DFT results

1. ordered Hf₀.₅Zr₀.₅SnSe₄ (#164), P_Se (site 2 of 4), sublattice concentration 1/24: r²SCAN+D3(BJ) calculated occupied-unoccupied gap 0.000 eV
2. antiperovskite Ba₃SnO, S_O, sublattice concentration 1/8: HSE06 substitutional energy 1.80 eV